At the r2SCAN+rVV10 level, AgMg(110) on MoSi2(001) (molybdenum disilicide structure) shows an interface separation energy of 2.16 J/m2, a metal–substrate work of adhesion W_a (not exceeding 2σ_metal) of 2.16 J/m2, a contact angle (CA) of 12 degrees and a film–substrate separation of 2.15 angstrom.
According to r2SCAN+rVV10 with HSE06 band edges, a film of InS(010) [Pnnm] on InGaAs2(100) [P-4m2] [zincblende (110)] has a VBM of InS relative to InGaAs2 of -0.63 eV and a CBM of InS relative to InGaAs2 of 0.70 eV.
According to r2SCAN meta-GGA, YGa6 on H-terminated diamond(001) has an areal energy density of the interface of 1.58 J/m2.
At the r2SCAN+rVV10 level, the Pb2OClF(010) [Cmme]/Sb2AsS2(20-1) [C2/m] interface shows a work of separation per unit area of 0.25 J/m2, a shortest nearest-neighbour distance across the interface of 3.10 angstrom and a dipole potential step across the interface of -0.08 eV.
According to r2SCAN+rVV10, the Mo2N(001) [I41/amd]/YPt3(100) [Pm-3m] interface has a work of separation per unit area of 3.97 J/m2, a shortest nearest-neighbour distance across the interface of 2.15 angstrom and a contact potential difference (CPD) of -1.56 eV.
At the r2SCAN+rVV10 with HSE06 band edges level, a film of SiO2(001) [I-42d] on ScAlN2(010) [Pmc21] [wurtzite (10-10)] shows a VBM of SiO2 relative to ScAlN2 of -3.14 eV and a CBM of SiO2 relative to ScAlN2 of 0.48 eV.
According to HSE06+SOC, Zn0.25Cd0.75Te/Cd0.5Mg0.5Te, pseudomorphic on CdTe(001) has a CBM of Cd0.5Mg0.5Te relative to Zn0.25Cd0.75Te of 0.381 eV, a VBM of Zn0.25Cd0.75Te relative to Cd0.5Mg0.5Te of 0.381 eV, a calculated band gap of Zn0.25Cd0.75Te of 1.287 eV and a calculated band gap of Cd0.5Mg0.5Te of 2.049 eV.
According to r2SCAN meta-GGA, an Y3Pt gate electrode on a-HfO2 (remark: a learned potential made the glass) has a metal work function after separation from the dielectric of 3.042 eV.